Calculated properties

At the r2SCAN+U+V (U and V by linear response) level, Mn5Fe2S8 (space group Cm) (element: Fe) shows a DFT+U+V bandgap E$_g$ (r2SCAN functional) of 1.66 eV.
At the r2SCAN+U+V (U and V by linear response) level, Cu$_9$Ta$_{10}$F$_{60}$ (space group #87) (element: Cu) shows a DFT+U+V bandgap E$_g$ (r2SCAN functional) of 1.01 eV.